Simulation summary

[DFT (PBEsol)] MgHgS2 (R-3m) (remark: without LO-TO splitting): highest zone-center phonon frequency = 382 cm-1
[DFT (PBEsol)] AgCu2Sn (I-4m2): lowest optical phonon at the zone centre (negative if imaginary) = 91.22 cm⁻¹, resistivity from phonons at 300 K (in the basal plane) = 7.481 μΩ cm, resistivity from phonons at 300 K (along c) = 8.245 μΩ cm, electron-phonon coupling constant λ = 0.328, electrons' mean free path at 300 K = 13.70 nm
[MACE-MPA-0 (machine-learned potential)] ZrTaNb2N4 (No. 25): lowest optical phonon at the zone centre (negative if imaginary) = 134.3 cm⁻¹
[r2SCAN meta-GGA] In4N3Sb (No. 25): volume = 19 Å³/atom
[DFT (PBEsol)] Sc2LaCu (No. 99) (remark: without LO-TO splitting): highest zone-center phonon frequency = 198 cm-1
[HSE06 hybrid DFT] strontium dioxide (No. 63): density = 3.814 g/cm³, mean distance to the nearest neighbour = 1.819 Å, lattice constant a = 5.140 Å, lattice constant b = 8.282 Å, lattice constant c = 4.893 Å, shortest distance from Sr to another atom = 2.510 Å; vs expt.: SrO2 (tetragonal, I4/mmm): density = 4.78 g/cm³ (298 K)
[HSE06 hybrid DFT] K2Pt (No. 225): formation energy = 0.0 eV/atom
[r2SCAN meta-GGA] Y2Hf2Ru3Ir (No. 107): density of states within about 0.4 eV of the Fermi level = 0.278 states/eV per atom, highest zone-centre vibration of the computed cell = 223.3 cm⁻¹, energy of mixing from YHfIr2 and YHfRu2 in the P4/mmm structure = -36.11 meV/atom